First-principles data

Zr₅TiN₆ (#164), Sn-for-Ti substitution, 1 in every 4 substituted by DFT-HSE06 → substitution energy 6.69 eV
Sc3As2Te (P63/mmc), P substituting for Te, 1 in 8 by N12 → density of states within about 0.4 eV of the Fermi level 0.301 states/eV per atom
cubic yttrium oxide, Ce-for-Y substitution (site 1 of 2), 1 in every 16 substituted by DSH (remark: doubtful) → calculated widest gap near the Fermi level 5.181 eV; vs experimental value: undoped Y2O3 (cubic, Ia-3): band gap = 5.6 eV
FeCoNi₂ (101̄0) surface (#164), thickness t = 6.4 Å by DFT-PBEsol → work function 5.04 eV